DFT results

compound & symmetry & case & theory & remark & result \\
\hline
gas-phase reaction SiMe3(OEt) → SiHMe3 + MeCHO & - & - & CCSD(T)//PBE0-D3(BJ) & not checked against measurements & reaction enthalpy ΔH$_r$ at T = 298 K 168.6 kJ mol⁻¹ \\
MoOF3 adsorbed on Mo(321) & - & - & rev-vdW-DF2 & this method missed its lab check & surface binding energy of the adsorbate, E$_b$ (negative if bound) -5.32 eV; formation energy ΔE$_f$ with respect to solid molybdenum and gaseous HF, H$_2$O and H$_2$ -5.25 eV \\
beta-trisilicon tetranitride & P6$_3$/m & Va$_\text{N}$ center, -2 charge state, spin-1/2, at the N site with 3 Si neighbors at an average distance of 1.74 Å, near-Cs symmetry & HSE06 hybrid DFT & - & sum of N atomic spin populations 0.29 electrons; sum of Si atomic spin populations 0.71 electrons \\
adsorbate-free W(110) against non-crystalline Si$_3$N$_4$ with 4.3 NH$_2$ and 4.3 NH per square nanometre & - & initial uptake of MoCl5 after the inhibitor dichlorodimethylsilane (100 Pa; a full layer wherever it stays), p$_{precursor}$ = 10 Pa & transition-state theory on rev-vdW-DF2//r2SCAN+rVV10 (no better than guessing on published processes) & this method missed its lab check on sticking probabilities; first steps on ideal surfaces, not a film's selectivity; one patch of a glass that a learned potential made; the slab has a lower form; this approach missed its lab check on selectivity; uptake on Si3N4 is rough; uptake on W(110) may be too high & log10 of the uptake rate ratio of W(110) to Si$_3$N$_4$ at 250 °C 11.1; log10 of the uptake rate ratio of W(110) to Si$_3$N$_4$ at 400 °C 9.9; log10 of the uptake rate ratio of W(110) to Si$_3$N$_4$ at 550 °C 9.2 \\